Calculated properties

crystal; case; functional; remark; Eth (thermochemical, 0 K) [eV]
the gas-phase ion-pair formation e⁻ + AlH(NHMe) → AlH⁻ + NHMe⁺ (rearranged) + e⁻; -; B2GP-PLYP-D3(BJ)//ωB97X-D3(BJ); not checked against measurements; 8.65
gas-phase ion-pair formation e⁻ + PH2(OtBu) → PH2⁻ + OtBu⁺ (rearranged) + e⁻; -; r2SCAN-D4//ωB97X-D3(BJ); not checked against measurements; 7.87
the gas-phase dissociative electron attachment e⁻ + CoMe(CO)2 → CoMe(CO)⁻ + CO; -; CCSD(T)//ωB97X-D3(BJ); not checked against measurements; -0.50
gas-phase dissociative ionization e⁻ + TaMeCl4 → TaMeCl3⁺ + Cl + 2 e⁻; -; ωB97M-V//ωB97X-D3(BJ); not checked against measurements; 10.65
the gas-phase dissociative ionization e⁻ + SiF2(NEtMe) → SiF2 + NEtMe⁺ (rearranged) + 2 e⁻; -; CCSD(T)//ωB97X-D3(BJ); not checked against measurements; 7.25
gas-phase dissociative ionization e⁻ + tmeda → (CH3)2NCH2CH2⁺ (rearranged) + NMe2 + 2 e⁻; parent molecule: tetramethylethylenediamine; CCSD(T)//ωB97X-D3(BJ); -; 8.00
the gas-phase dissociative electron attachment e⁻ + Ge(CH2tBu)Cl3 → Ge(CH2tBu)Cl2 + Cl⁻; -; r2SCAN-D4//ωB97X-D3(BJ); not checked against measurements; 0.30
gas-phase dissociative ionization e⁻ + 4-ClC6H4NH2 → C6H6N⁺ (SMILES Nc1cc[c]cc1) + Cl + 2 e⁻; parent molecule: 4-chloroaniline; PBE0-D3(BJ)//ωB97X-D3(BJ); -; 11.69
the gas-phase dissociative electron attachment e⁻ + SbH2(OMe) → SbH(OMe) + H⁻; -; B2GP-PLYP-D3(BJ)//ωB97X-D3(BJ); not checked against measurements; 2.15
the gas-phase dissociative ionization e⁻ + 4-CF3C6H4NH2 → C6H6N⁺ (SMILES Nc1cc[c]cc1) + CF3 + 2 e⁻; parent molecule: 4-(trifluoromethyl)aniline; PBE0-D3(BJ)//ωB97X-D3(BJ); -; 12.19
gas-phase electron-impact dissociative ionization e + MoCl₅(NCO) → MoCl₄(NCO)⁺ + Cl + 2e; -; ωB97M-V//ωB97X-D3(BJ); not checked against measurements; 10.21
the gas-phase dissociative ionization e⁻ + CH2CHO → C2H3 + O⁺ + 2 e⁻; parent molecule: vinoxy radical; ωB97M-V//ωB97X-D3(BJ); "not checked against measurements; unsure, as CCSD(T) disagrees"; 19.30
dissociative electron attachment to gas-phase SO(OH)₂ yielding S(OH)₂⁻ + O; parent molecule: sulfurous acid; PBE0-D3(BJ)//ωB97X-D3(BJ); not checked against measurements; 4.84
reaction WF₅(SH)(g) + e⁻ → WF₅⁺(g) + SH(g) + 2e⁻; -; B2GP-PLYP-D3(BJ)//ωB97X-D3(BJ); not checked against measurements; 11.44
gas-phase dissociative electron attachment e⁻ + Si(OMe)2 → Si(OMe) + OCH3⁻; -; r2SCAN-D4//ωB97X-D3(BJ); not checked against measurements; 3.14
gas-phase dissociative electron attachment e⁻ + SnCl2(OtBu) → SnCl(OtBu) + Cl⁻; -; PBE0-D3(BJ)//ωB97X-D3(BJ); not checked against measurements; -1.58
electron-induced heterolytic cleavage TaCl₂(NH₂) → TaCl(NH₂)⁺ + Cl⁻ in the gas phase; -; CCSD(T)//ωB97X-D3(BJ); "not checked against measurements; a ground state's spin is unsure"; 8.53
gas-phase dissociative ionization e⁻ + GaH3(py) → GaH2(py) + H⁺ + 2 e⁻; py: pyridine; r2SCAN-D4//ωB97X-D3(BJ); not checked against measurements; 16.82
the gas-phase dissociative ionization e⁻ + GeH3Cl → GeH2Cl⁺ + H + 2 e⁻; -; PBE0-D3(BJ)//ωB97X-D3(BJ); not checked against measurements; 11.39
the gas-phase dissociative ionization e⁻ + Co(CO)2(NO)(OH2) → Co(CO)(NO)(OH2) + CO⁺ + 2 e⁻; -; r2SCAN-D4//ωB97X-D3(BJ); not checked against measurements; 15.43
the gas-phase dissociative electron attachment e⁻ + FeI2 → FeI⁻ + I; -; PBE0-D3(BJ)//ωB97X-D3(BJ); not checked against measurements; 1.72
gas-phase ion-pair formation e⁻ + GeMe2Br → GeMeBr⁺ + CH3⁻ + e⁻; -; r2SCAN-D4//ωB97X-D3(BJ); not checked against measurements; 10.33
the gas-phase dissociative electron attachment e⁻ + AgO → Ag⁻ + O; -; CCSD(T)//ωB97X-D3(BJ); not checked against measurements; 0.65
gas-phase ion-pair formation e⁻ + Rh(acac)(CO) → Rh(CO)⁺ + acac⁻ + e⁻; acac: acetylacetonato; B2GP-PLYP-D3(BJ)//ωB97X-D3(BJ); not checked against measurements; 8.66
reaction HfCl₂(NH₃)(g) + e⁻ → HfCl₂(g) + NH₃⁺(g) + 2e⁻; -; ωB97M-V//ωB97X-D3(BJ); "not checked against measurements; spin-contaminated"; 10.88
gas-phase dissociative ionization e⁻ + Ge(SMe)4 → Ge(SMe)3⁺ + SMe + 2 e⁻; -; PBE0-D3(BJ)//ωB97X-D3(BJ); not checked against measurements; 9.30
the gas-phase dissociative ionization e⁻ + SO2Br → SO2 + Br⁺ + 2 e⁻; -; B2GP-PLYP-D3(BJ)//ωB97X-D3(BJ); not checked against measurements; 11.65
capture of a free electron by vapor-phase Mo(C₂H₄)(CO)₃ with dissociation to Mo(C₂H₄)(CO)₂⁻ + CO; -; PBE0-D3(BJ)//ωB97X-D3(BJ); not checked against measurements; 0.98
dissociative electron attachment to gas-phase Mn₂(CO)₁₀ yielding Mn(CO)₅⁻ + Mn(CO)₅; -; r2SCAN-D4//ωB97X-D3(BJ); not checked against measurements; -1.11
gas-phase dissociative electron attachment e⁻ + IrMeCl → IrCl + CH3⁻; -; r2SCAN-D4//ωB97X-D3(BJ); "not checked against measurements; a ground state's spin is unsure"; 2.76
dissociative electron attachment to gas-phase TeO(OH)₂ yielding Te(OH)₂⁻ + O; -; r2SCAN-D4//ωB97X-D3(BJ); not checked against measurements; 3.18
the gas-phase dissociative ionization e⁻ + SiCl2(OSiMe3) → SiCl(OSiMe3) + Cl⁺ + 2 e⁻; -; r2SCAN-D4//ωB97X-D3(BJ); not checked against measurements; 16.13